First-principles data

Q: What does r²SCAN give for Sc3Mg2Zn2 in C2/m, #12?
A: The reflectivity at 450 nm is 49 %, the reflectivity at 550 nm is 52 %, the reflectivity at 633 nm is 54 % and the reflectivity at 650 nm is 54 %.

Q: What does r²SCAN give for Sc5Zn2Ga5 in Immm?
A: The reflectivity at 450 nm is 53 %, the reflectivity at 550 nm is 54 %, the reflectivity at 633 nm is 57 % and the reflectivity at 650 nm is 57 %.

Q: What does r2SCAN+rVV10 give for SrCaPtAl in R3m?
A: The reflectivity at 450 nm is 53 %, the reflectivity at 550 nm is 54 %, the reflectivity at 633 nm is 61 % and the reflectivity at 650 nm is 62 %.

Task: estimate the r²SCAN result for Sr2PdCu4Ga3 in P-4m2, #115.
Answer: reflectivity at 450 nm 59 %, reflectivity at 550 nm 62 %, reflectivity at 633 nm 65 % and reflectivity at 650 nm 65 %

Q: What does r²SCAN give for LaNi3Rh2 in Cmmm, #65?
A: The reflectivity at 450 nm is 60 %, the reflectivity at 550 nm is 66 %, the reflectivity at 633 nm is 68 % and the reflectivity at 650 nm is 68 %.

Task: estimate the r²SCAN result for MgZr2 in Cmcm, #63.
Answer: reflectivity at 450 nm 57 %, reflectivity at 550 nm 55 %, reflectivity at 633 nm 58 % and reflectivity at 650 nm 59 %

Task: estimate the r²SCAN result for Ti2WRu in P4/mmm, #123.
Answer: reflectivity at 450 nm 54 %, reflectivity at 550 nm 55 %, reflectivity at 633 nm 56 % and reflectivity at 650 nm 56 %

Task: estimate the r²SCAN result for SrNiPdGe2 in I-4m2, #119.
Answer: reflectivity at 450 nm 45 %, reflectivity at 550 nm 37 %, reflectivity at 633 nm 41 % and reflectivity at 650 nm 44 %

Q: What does r²SCAN give for TiNbMoMn in F-43m, #216?
A: The reflectivity at 450 nm is 52 %, the reflectivity at 550 nm is 61 %, the reflectivity at 633 nm is 64 % and the reflectivity at 650 nm is 65 %.

Q: What does r²SCAN give for Mg6IrPt5 in P2/m, #10?
A: The reflectivity at 450 nm is 61 %, the reflectivity at 550 nm is 64 %, the reflectivity at 633 nm is 68 % and the reflectivity at 650 nm is 69 %.

Task: estimate the r²SCAN result for SrPuGe in P4/nmm.
Answer: reflectivity at 450 nm 45 %, reflectivity at 550 nm 42 %, reflectivity at 633 nm 36 % and reflectivity at 650 nm 35 %

Task: estimate the r²SCAN result for CaYPd5As2 in P4/mmm.
Answer: reflectivity at 450 nm 48 %, reflectivity at 550 nm 57 %, reflectivity at 633 nm 60 % and reflectivity at 650 nm 61 %

Q: What does r²SCAN give for La3Sn4 in Cmcm, #63?
A: The reflectivity at 450 nm is 48 %, the reflectivity at 550 nm is 51 %, the reflectivity at 633 nm is 52 % and the reflectivity at 650 nm is 52 %.

Q: What does r²SCAN give for LaGa2Ge2 in I4/mmm?
A: The reflectivity at 450 nm is 65 %, the reflectivity at 550 nm is 64 %, the reflectivity at 633 nm is 66 % and the reflectivity at 650 nm is 66 %.

Task: estimate the r²SCAN result for NiRu2 in Cmcm.
Answer: reflectivity at 450 nm 71 %, reflectivity at 550 nm 72 %, reflectivity at 633 nm 73 % and reflectivity at 650 nm 73 %

Task: estimate the r²SCAN result for Zr6RuTe2 in P-62m, #189.
Answer: reflectivity at 450 nm 51 %, reflectivity at 550 nm 54 %, reflectivity at 633 nm 54 % and reflectivity at 650 nm 54 %